Simulation summary

CuCo (Pmmn)
functional: EAM (force field)
average volume per atom: 11.5 A^3/atom